Computed values

| Formula | Space group | Case | Method | Result |
|---|---|---|---|---|
| PdRh₃Y₄ | P4/mmm | Ni replacing Rh (site 3 of 3), 1 in 12 | HSE06 hybrid DFT | substitution energy 1.45 eV |
| PdPt₆CaSr₂B₂ | P1̄ | neutral Pt-on-B antisite defect, 36-atom cell | HSE06 hybrid DFT | electronic density of states near the Fermi level (within about 0.4 eV) 0.273 states/eV per atom |
| orthorhombic perovskite ZrSrO₃ | Pnma | - | r²SCAN+D3(BJ)-ATM | theoretical widest gap in the density of states around EF 4.304 eV; theoretical energy gap between occupied and unoccupied states 4.304 eV |
| WMnBaO₆ | P312 | - | DFT (PBEsol) | elastic constant C33 115.8 GPa; elastic constant C44 33.96 GPa; largest on-site spin moment 2.522 Bohr magnetons; polycrystalline Poisson's ratio ν (Hill average) 0.323; longitudinal wave speed cL in a polycrystal 5.047 km s⁻¹; transverse wave speed cT in a polycrystalline solid 2.582 km s⁻¹ |